Simulation summary

r2SCAN+U run on rhombohedral Cu₃MgFe₂O₈ (R3̄m), neutral vacancy on the Cu sublattice, Cu-rich conditions finished: formation energy E_f = 2.6 eV
DFT-r2SCAN run on tetragonal Hf₂GaSb₃ (100) (P4̄m2), top layer a half layer of HfSb₂, then HfGaSb finished: WF = 4.4 eV
r2SCAN+U run on calcite-type VBO₃, neutral vacancy on the B sublattice, B-rich conditions finished: formation energy E_f = 4.9 eV
DFT-r2SCAN run on orthorhombic MgHf₂O₅ (001) (Cmcm), top layer a half layer of MgO, then O, from the bulk band edges finished: conduction band minimum below the vacuum level = 0.9 eV
DFT-r2SCAN run on L12 Cu₃Au (100) (Pm3̄m), top layer 2 Cu, then CuAu finished: WF = 4.5 eV
r2SCAN+rVV10 run on rhombohedral ordered Mg₀.₅Cd₀.₅Se (R3m), self-trapped electron polaron (remark: no self-trapped carrier was found) finished: self-trapping energy = 0.00 eV
DFT-r2SCAN run on monoclinic Ca₄RhAg (111̄) (C2/c), top layer Ca, then Ca finished: surface energy γ = 0.7 J m-2
DFT-HSE06 run on C8H12CoN2O4S (Pmc21), (100) surface, ending in H over N, from the bulk band edges finished: conduction band minimum below the vacuum level = 2.1 eV
r2SCAN with HSE06 band edges run on orthorhombic Sc(TeO₃)F (Pnna), O-on-F antisite, under the most favorable growth conditions for the defect (remark: further charges may be stable) finished: ΔEf(q = 0) with the Fermi energy at the VBM = 1.55 eV, ΔEf(q = -1) with the Fermi energy at the VBM = 2.68 eV
DFT-r2SCAN run on tetragonal ordered Sr₀.₅Ca₀.₅ZnF₄ (112) (I4̄), top layer F, then F and F finished: surface energy averaged over both terminations = 0.58 J m-2, height of occupied surface states above the valence-band maximum (VBM) = 0.79 eV, isotropic part of the mean tensile surface stress = 0.8 N/m
r2SCAN+rVV10 with HSE06 band edges run on NbS₃-I, interstitial H, under the most favorable growth conditions for the defect (remark: further charges may be stable) finished: formation energy with the Fermi level at midgap = 1.47 eV
r2SCAN+rVV10 with HSE06 band edges run on orthorhombic ordered Mg₀.₅Cd₀.₅Te (Pmn2₁), F replacing Te, 2a position with (x, y, z) = (0, 0.08, 0.37) finished: ε(+/-) − Ev = 1.54 eV, Ec − ε(+/-) = 0.81 eV
r2SCAN with HSE06 band edges run on tetragonal MgP₂ (P4₃2₁2), C replacing P, Wyckoff position 8b at (0.02, 0.02, 0.63) finished: number of unpaired electrons in the +1 charge state = 0.00, number of unpaired electrons in the 0 charge state = 1, number of unpaired electrons in the -1 charge state = 0.00
r2SCAN with HSE06 band edges run on tetragonal ordered Cd₀.₂Zn₀.₈Se (I4̄m2), vacancy on the Cd sublattice, under the most favorable growth conditions for the defect finished: formation energy with the Fermi level at midgap = 1.05 eV
DFT-r2SCAN run on cubic Cr₃Rh (111) (Pm3̄n), top layer a half layer of Cr, then Rh finished: vertical relaxation of surface chromium (negative towards the centre of the slab) = 0.01 Å
r2SCAN+rVV10 run on cubic Yb₄As₃ (100) (I4̄3d), top layer a half layer of As, then 2 Yb finished: vertical relaxation of surface arsenic (negative towards the centre of the slab) = -0.19 Å
DFT-r2SCAN run on monoclinic PdS₂O₇ (121̄) (P2₁/c), top layer a half layer of O, then 2 O, a half layer of O and SO₂, from the bulk band edges finished: conduction band minimum below the vacuum level = 6.0 eV
r2SCAN+rVV10 run on rhombohedral ordered BaSe₀.₅S₀.₅ (R3̄m), small hole polaron (remark: no self-trapped carrier was found) finished: self-trapping energy = 0.00 eV
DFT-r2SCAN run on orthorhombic Ba₂PtO₃ (101) (Immm), top layer Ba, then O (remark: The ionisation energy lies outside the usual range, so it may be wrong) finished: vertical relaxation of surface barium (negative towards the centre of the slab) = -0.15 Å
r2SCAN+rVV10 with HSE06 band edges run on monoclinic Ag₂HgSnTe₃S (Cm), Sb replacing Sn, under the most favorable growth conditions for the defect finished: ΔEf(q = +1) with the Fermi energy at the VBM = 0.38 eV, ΔEf(q = 0) with the Fermi energy at the VBM = 0.73 eV, ΔEf(q = -1) with the Fermi energy at the VBM = 1.33 eV
r2SCAN with HSE06 band edges run on orthorhombic Os₂Si₃ (Pbcn), Ge replacing Si, 8d site (0.13, 0.4, 0.4), growth conditions most favorable to the defect finished: ΔEf(q = 0) with the Fermi energy at the VBM = -0.10 eV
DFT-r2SCAN run on grossite CaAl₄O₇ (110), top layer O, then Al finished: surface energy γ = 1.6 J m-2
r2SCAN+rVV10 run on orthorhombic Ba₃Al₂As₄ (101) (Pnma), top layer 2 Ba, then BaAs, from the bulk band edges finished: ionisation energy = 2.9 eV
DFT-r2SCAN run on tetragonal SrCu₂GeSi (001) (I4mm), top layer a half layer of Sr, then Si finished: WF = 2.2 eV
r2SCAN+rVV10 with HSE06 band edges run on wurtzite-stannite Ag₂HgSnSe₄, Nd replacing Hg, under the most favorable growth conditions for the defect finished: formation energy with the Fermi level at midgap = 0.83 eV
r2SCAN+rVV10 run on monoclinic VPS₄ (111̄) (C2/m), top layer S, then S, P and V finished: local moment on the vanadium atoms nearest the surface = 1.64 μB
DFT-r2SCAN run on triclinic Ag₂Mo₂O₇ (11̄1), top layer O, then Ag finished: surface energy γ = 0.4 J m-2
r2SCAN+rVV10 run on PtP2O6F2 (P-3), (0001) surface, ending in F over P finished: surface energy γ = 0.1 J m-2
r2SCAN with HSE06 band edges run on Ca2Mg2GeSi (P4mm), Si on Ge's site, in the growth that favours it most finished: ΔEf(q = 0) with the Fermi energy at the VBM = -0.09 eV
r2SCAN+rVV10 run on orthorhombic K₆ZnBi₅ (010) (Pmmn), top layer K, then Bi finished: isotropic surface stress f (tensile positive) = 0.1 N/m
DFT-r2SCAN run on tetragonal TiNbN₂ (P4/mmm), dilute solid solution of scandium (remark: it replaces Nb) finished: solution energy at the solubility limit = -0.25 eV, volume change = 0.5 Å³ per solute atom
DFT-HSE06 run on antiferroelectric NaCN (Pmmn), (111) surface, ending in N over Na, from the bulk band edges finished: ionisation energy = 7.9 eV